Computed values

- BaSrPdAg(1 1 0) surface in #216, film thickness 16.2 Å: DFT-r2SCAN ⟨d$_{NN}$⟩ 3.157 Å, extent of the slab's atomic coordinates along the surface normal 14.46 Å, shortest interatomic contact 3.009 Å
- Nb$_{8}$FeS$_{9}$ in #1, mid pair: r2SCAN+rVV10 mean density of states in a window of roughly ±0.4 eV centred on E$_{F}$ 0.531 states/eV per atom
- GaAl$_{3}$N$_{2}$P$_{2}$(11-20) surface in #156, film thickness 3.5 Å: r2SCAN+rVV10 CBM depth below vacuum 3.02 eV
- Pb$_{7}$S$_{2}$Se$_{3}$Te$_{2}$ in #2, Br$_\text{Se}$ center (site 1 of 2), substitution level 1/6: DFT (LDA) substitution energy -0.36 eV
- Rb$_{3}$Li$_{2}$I$_{5}$(0 1 0) surface in #71, film thickness 12.2 Å: DFT-PBEsol computed energy band gap 3.34 eV
- ScAuGa in #187, neutral Au$_\text{Sc}$ center (site 2 of 2), 36-atom cell, μ$_{i}$ = μ$_{i}$(pure element): DFT-HSE06 (remark: doubtful: it includes the strain energy of another functional's geometry) formation energy E$_{f}$ 2.29 eV
- Ga$_{5}$Al$_{2}$N$_{7}$ in #160: DD-RSH-CAM (remark: doubtful: the k-mesh, or the interpolation on it, may be too coarse) computed largest energy gap near the Fermi level 4.980 eV, computed energy separation between the highest filled and lowest empty states 4.980 eV
- NbTe4 in P4/mcc, (100) surface, 13.0 Å film: DFT-PBEsol surface energy σ 0.18 J m⁻²